BiI3 (P-31m): calculated and measured properties

Lattice constant c. Calculations give 6.926 Å with PBE+D3(BJ). Measurements give 6.9 Å (bimolecular hexagonal cell, electron diffraction).

Lattice constant a. Calculations give 7.511 Å with PBE+D3(BJ). Experiment gives 7.5 Å (bimolecular hexagonal cell, electron diffraction).